{"compound": "corundum-type Ti2O3", "system": "(01-12) facet", "method": "r2SCAN", "DFT-r2SCAN adsorption energy of atomic fluorine [eV]": -2.235}
{"compound": "hexagonal Hf3Zr2Ge3", "space_group": "P6_3/mcm", "system": "(11-22) facet, slab: large", "method": "r2SCAN", "DFT-r2SCAN adsorption energy of atomic fluorine [eV]": -3.381}
{"compound": "trigonal Ti3TcZn2", "space_group": "P-3m1", "system": "(11-20) facet", "method": "r2SCAN", "DFT-r2SCAN adsorption energy of atomic fluorine [eV]": -2.58}
{"compound": "half-Heusler TiIrSn", "system": "(100) facet, slab: large", "method": "r2SCAN", "DFT-r2SCAN adsorption energy of atomic fluorine [eV]": -1.417}
{"compound": "orthorhombic TaRuB", "space_group": "Pmma", "system": "(311) facet", "method": "r2SCAN", "DFT-r2SCAN adsorption energy of atomic fluorine [eV]": -2.182}
{"compound": "Nb4SiC3", "space_group": "P63/mmc", "system": "(10-10) surface", "method": "r2SCAN", "DFT-r2SCAN adsorption energy of atomic fluorine [eV]": -1.926}
{"compound": "hexagonal LaRu3B2", "space_group": "P6/mmm", "method": "r2SCAN", "remark": "−1.68 eV on another face", "DFT-r2SCAN adsorption energy of atomic fluorine [eV]": -1.922}
{"compound": "orthorhombic SrPd2Al5", "space_group": "Immm", "system": "(103) facet", "method": "r2SCAN", "DFT-r2SCAN adsorption energy of atomic fluorine [eV]": -2.212}
{"compound": "TiNb4C4", "space_group": "I4/m", "system": "(001) surface", "method": "r2SCAN", "DFT-r2SCAN adsorption energy of atomic fluorine [eV]": -1.57}
{"compound": "orthorhombic TiWB2", "space_group": "Amm2", "method": "r2SCAN", "remark": "−1.57 eV on another face", "DFT-r2SCAN adsorption energy of atomic fluorine [eV]": -2.576}
{"compound": "monoclinic Ti6CN3", "space_group": "P2_1/m", "system": "(20-1) facet", "method": "r2SCAN", "DFT-r2SCAN adsorption energy of atomic fluorine [eV]": -2.782}
{"compound": "hexagonal HoNiAl", "space_group": "P-62m", "system": "(11-21) facet", "method": "r2SCAN", "DFT-r2SCAN adsorption energy of atomic fluorine [eV]": -2.65}
{"compound": "cubic MnCu3", "space_group": "Pm-3m", "system": "(111) facet", "method": "r2SCAN", "DFT-r2SCAN adsorption energy of atomic fluorine [eV]": -0.70}
{"compound": "cubic Ta3Al2N", "space_group": "P4_132", "method": "r2SCAN", "remark": "−2.43 eV and −2.55 eV on other faces", "DFT-r2SCAN adsorption energy of atomic fluorine [eV]": -2.735}
{"compound": "trigonal ZrNb2Fe9", "space_group": "P3m1", "system": "(0001) facet, slab: large", "method": "r2SCAN", "DFT-r2SCAN adsorption energy of atomic fluorine [eV]": -2.009}
{"compound": "monoclinic NaHf5N6", "space_group": "C2/m", "method": "r2SCAN", "DFT-r2SCAN adsorption energy of atomic fluorine [eV]": -2.75}
{"compound": "tetragonal V4Fe5Zn", "space_group": "P4/mmm", "system": "(001) facet", "method": "r2SCAN", "DFT-r2SCAN adsorption energy of atomic fluorine [eV]": -1.373}
{"compound": "monoclinic Zr6CN5", "space_group": "C2/m", "method": "r2SCAN", "DFT-r2SCAN adsorption energy of atomic fluorine [eV]": -2.506}
{"compound": "trigonal Ti3Ni4Ga2", "space_group": "P-3m1", "system": "(11-20) facet", "method": "r2SCAN", "DFT-r2SCAN adsorption energy of atomic fluorine [eV]": -2.809}
{"compound": "hexagonal Ti5Ga3O", "space_group": "P6_3/mcm", "system": "(11-22) facet", "method": "r2SCAN", "DFT-r2SCAN adsorption energy of atomic fluorine [eV]": -2.638}
{"compound": "orthorhombic ordered Hf1.5Ti0.5N", "space_group": "Amm2", "method": "r2SCAN", "remark": "−2.91 eV on another face", "DFT-r2SCAN adsorption energy of atomic fluorine [eV]": -3.524}
{"compound": "tetragonal LaCo8Si5", "space_group": "I4/mcm", "system": "(111) facet, slab: large", "method": "r2SCAN", "DFT-r2SCAN adsorption energy of atomic fluorine [eV]": -1.824}
{"compound": "cubic CeNi4In", "space_group": "F-43m", "system": "(100) facet", "method": "r2SCAN", "DFT-r2SCAN adsorption energy of atomic fluorine [eV]": -1.761}
{"compound": "Cu2MnAl Heusler alloy", "system": "(110) facet", "method": "r2SCAN", "DFT-r2SCAN adsorption energy of atomic fluorine [eV]": -1.26}